r2SCAN run on La2Mo2Ge2C (space group C2/m) finished: unscreened plasma energy of free electrons = 2.29 eV, least unscreened plasma energy over polarisations = 2.15 eV, lowest plasmon = 15.50 eV, sunlight absorbed by an opaque piece = 50 %, daylight through a 10 nm film = 24 %, width of hyperbolic range = 0.00 eV
r2SCAN run on Mg4Zn7 (space group C2/m) finished: unscreened plasma energy of free electrons = 3.33 eV, least unscreened plasma energy over polarisations = 3.07 eV, lowest plasmon = 11.99 eV, plasmonic quality −ε1/ε2 at 633 nm = 0.82, sunlight absorbed by an opaque piece = 21 %, daylight through a 10 nm film = 10 %
r²SCAN+U run on SrCaFeO4 (space group I4mm) finished: unscreened plasma energy of free electrons = 2.51 eV, least unscreened plasma energy over polarisations = 0.79 eV, lowest plasmon = 1.49 eV, width of clear window above plasmon = 1.02 eV, sunlight absorbed by an opaque piece = 72 %, daylight through a 10 nm film = 78 %
r2SCAN run on CuPdSe (space group C2/m) finished: unscreened plasma energy of free electrons = 3.92 eV, least unscreened plasma energy over polarisations = 3.47 eV, lowest plasmon = 17.14 eV, sunlight absorbed by an opaque piece = 45 %, daylight through a 10 nm film = 34 %, width of hyperbolic range = 0.00 eV